Simulation summary

the aqueous equilibrium [Au(H2O)2]⁺ + SO4²⁻ ⇌ [Au(SO4)(H2O)]⁻ + H2O, ligand, in any protonation state: sulfate by ωB97M-V/SMD//B3LYP-D4 with 12 explicit outer waters (remark: this method missed its lab check; the method's mean absolute error on like measurements is 1.8 log units) → log stability constant (log₁₀ K) at 25 °C 3.9, standard free energy of reaction (ΔG°_r, 25 °C) -22.5 kJ mol⁻¹
defect complex V_O + 2 F near the heterointerface of an amorphous HfO2 film on amorphous InGa3Zn2O8, z = 0.1 Å into amorphous HfO2, with z = 0 at interface 2 by HISS (remark: one site in one model; the defect moves or rebonds away from this site; a lower structure may be missing; not checked against measurements) → passivation reaction energy at the midgap Fermi level of amorphous InGa3Zn2O8, chemical potential set by F2 molecules (negative if exothermic) -4.43 eV, reaction energy of defect + 2 HF → passivated defect + H2 (negative if exothermic), Fermi level at mid-gap of amorphous InGa3Zn2O8 1.65 eV
interstitial H in amorphous In-Ga-Zn-O with an In:Ga:Zn atomic ratio of 10:1:1 by HISS (remark: a learned potential made the glass; not checked against measurements) → inter-sample SD of the (+1/-1) defect transition level from each charge state's minimum-energy site (non-hydride configurations excluded at q = -1) 0.12 eV
the gas-phase abstraction NbF5 + CH3 → NbF4 + CH3F by ωB97X-D3(BJ) → activation entropy at 298 K and 1 bar relative to the separated reactants on the doublet surface -121.2 J/(mol K), ΔZPE‡ (doublet, relative to separated reactants) 11.2 kJ mol⁻¹
Si2Ti (Fddd, orthorhombic), chlorine trapped by the titanium vacancy, Cl with 4 Ti and 6 Si neighbors, one Si leaving its site to form the antisite Si_Ti by r2SCAN (remark: rough, from a coarse k-mesh) → relaxation volume ΔV_rel 7.4 Å³
gas-phase dissociative ionization e⁻ + GaMe2(NEt2) → GaMe2 + NEt2⁺ (rearranged) + 2 e⁻ by B2GP-PLYP-D3(BJ)//ωB97X-D3(BJ) (remark: not checked against measurements) → minimum energy thermochemically required for the reaction at 0 K 8.53 eV
single magnesium adatom on suspended monolayer TaS2 (1H polytype) without defects by r2SCAN+rVV10 on rev-vdW-DF2 geometries (remark: this method missed its lab check; noisy, as this method makes the sheet falsely magnetic) → depth of the deepest binding site below the free-atom energy (positive if bound) 2.67 eV, energy at the penetration transition state, referenced to the free atom 1.80 eV
AsGa (F-43m, cubic), ordered alloy with C substituting for 1 of 8 Ga atoms, charge-neutral Ga7CAs8 cell with F-43m symmetry, sheared on the (111) plane in the [11-2] direction, remaining stresses relaxed to zero by r2SCAN → strain energy at 1.4% shear strain 0.5 meV atom⁻¹, strain energy at 3.5% shear strain 2.9 meV atom⁻¹, strain energy at 7% shear strain 11.1 meV atom⁻¹, strain energy at 10.5% shear strain 24.0 meV atom⁻¹, strain energy at 14% shear strain 40.8 meV atom⁻¹, strain energy at 17.5% shear strain 60.8 meV atom⁻¹
a-In–Ga–Zn–O with cation ratio In:Ga:Zn = 1:4:1, In atom (with a share of the trapped electrons; neighbours O at 2.13, 2.25, 2.43 and 2.45 Å; nearest metal Zn at 2.62 Å; 3.02 Å from the defect) at interstitial H (charge -1; as a hydroxyl; nearest metals Ga at 2.4 Å, Zn at 2.5 Å, Zn at 2.5 Å, Ga at 2.8 Å and In at 3.0 Å) by HSE06 on r2SCAN geometries (remark: such values missed their lab check, which had only other elements; a learned potential made the glass; it may ionize in a larger cell; metals trap two of the electrons, and in HSE06 such forms are almost never as stable as charge +1) → ¹¹⁵In quadrupolar coupling constant C_Q -382 MHz, EFG tensor asymmetry 0.31
a-In–Ga–Zn–O with cation ratio In:Ga:Zn = 5:1:3, O vacancy (charge +1; the missing O was bonded to 2 In, 1 Ga and 1 Zn; nearest metals Ga at 1.8 Å, Zn at 2.0 Å, In at 2.5 Å, In at 3.0 Å and Ga at 3.5 Å) by HSE06 (remark: not checked against measurements; a learned potential made the glass) → energy with respect to the mean of the two adjacent charge states (positive means this state is never stable) 0.89 eV
a-In–Ga–Zn–O with cation ratio In:Ga:Zn = 2:3:1, Zn atom (bonded to 5 O at 1.97 to 2.22 Å), no defects, quench #1 by HSE06 on r2SCAN geometries (remark: such values missed their lab check; a learned potential made the glass) → ⁶⁷Zn quadrupolar coupling constant C_Q -17.8 MHz
wurtzite ZnO with 25% Li and 25% In on the cation sublattice, relaxed lattice parameters and positions (zero stress), one Zn24Li12In12O48 SQS, no configurational averaging by HSE06 (remark: this method missed its lab check) → computed electronic band gap (counting any defect levels) 2.07 eV
a-In–Ga–Zn–O with cation ratio In:Ga:Zn = 1:1:2, O atom (bonded to 1 In and 2 Zn at 1.95 to 2.05 Å), no defects, quench #6 by r2SCAN with semicore states (remark: such values missed their lab check; a learned potential made the glass) → oxygen-17 quadrupolar coupling C_Q 5.52 MHz
wurtzite CdS (P6_3mc, hexagonal), Ta replacing Cd by r2SCAN+rVV10 (remark: the spin is unsure) → number of singly occupied orbitals in the +3 charge state 0.0, number of singly occupied orbitals in the +2 charge state 1, number of singly occupied orbitals in the +1 charge state 2, Ta site-projected magnetic moment inside the PAW augmentation sphere, defect charge +2 0.63 Bohr magnetons, Ta site-projected magnetic moment inside the PAW augmentation sphere, defect charge +1 1.24 Bohr magnetons
OH-terminated m-HfO2(001) (7.6 bridging OH nm⁻²), surface Hf atom (bonded to 6 O, and to N of the adsorbate; 0.9 Å below the adsorbate-free surface's top heavy atom) beside the adsorbed product of the step O-H* + Hf(NMe2)4 → O-Hf(NMe2)3* + HNMe2, coverage 0.95 × 10¹⁴ cm⁻² by r2SCAN ΔSCF on r2SCAN+rVV10 geometries (remark: its lab check passed, but had no case like this; its calibration, in a metal, may not carry over; the product may have lower forms; less sure for a transition metal in a compound) → Hf 4f7/2 BE (vs. E_vac of the adsorbate-free surface, one-point calibration to experiment) 21.34 eV
CH3CH2CH/Ru(10-11) adsorption system by rev-vdW-DF2 (remark: this method missed its lab check; some starts fell apart, so it may be short-lived) → formation energy referenced to gas-phase CH4 and H2 1.22 eV